Calculated properties

At the r²SCAN level, the S–vacancy pair moving on the O sublattice in zircon-type ZrSiO4 (path: the lowest for long-range travel, charge +2) (remark: not checked against measurements) shows a lowest principal value of the saddle's elastic dipole less the ground state's orientation average (positive if it expands the crystal) of -9.4 eV, a middle principal value of the saddle's elastic dipole less the ground state's orientation average (positive if it expands the crystal) of 12.2 eV and a highest principal value of the saddle's elastic dipole less the ground state's orientation average (positive if it expands the crystal) of 19.3 eV. According to HSE06, a Li atom occupying an Al lattice site complexed with a Sc atom occupying an Al lattice site (Li_Al–Sc_Al) in AlN (charge +1, spin 3/2, about Cs symmetry, nucleus: Al with 4 N at 1.87 to 1.89 Å, 5.1 Å from the atom with the most spin, mean of 2 alike) (remark: the isotropic part lacks core polarization) has an isotropic ²⁷Al hyperfine coupling a of -9.15 MHz and an axial ²⁷Al hyperfine coupling b (A∥ = a + 2b) of 0.34 MHz. At the transition-state theory on RPBE//r2SCAN+rVV10 level, the etch step (*O)2SiF2 + Cl2(g) → (*O)SiClF2 + *OCl (Cl2 breaking the Si-O back bond; once the site has reacted with 1 HF) on amorphous SiO2 surface bearing 1.4 free OH groups per square nanometer (Si site, starting coordination 2 F (1.58, 1.58 Å) + 2 O (1.59, 1.61 Å), rupture of the 1.61 Å bond, lateral cell area 1.45 nm²) (remark: r2SCAN+rVV10 missed its lab check on barriers; a lower path may exist; one patch of a glass that a learned potential made; one site of one small amorphous model; other bonds change too; the surface is metastable, as it has a lower form) shows a log10 of the rate of crossing the barrier in s⁻¹ (from the gas at 1 Torr, per free site, 25 °C) of -47.9, a log10 of the rate of crossing the barrier in s⁻¹ (from the gas at 1 Torr, per free site, 250 °C) of -26.4 and a log10 of the rate of crossing the barrier in s⁻¹ (from the gas at 1 Torr, per free site, 600 °C) of -14.8. According to r²SCAN, N on Si's site with added H near the interface of nitrided SiO2 on 4H-SiC(11-20) (depth 2.3 Å in 4H-SiC, interface 1) (remark: one site in one model; a metastable level in HSE06; the same calculation in HSE06 missed its lab check) has a transition level above valence band of 4H-SiC (-1/-2) of 2.53 eV.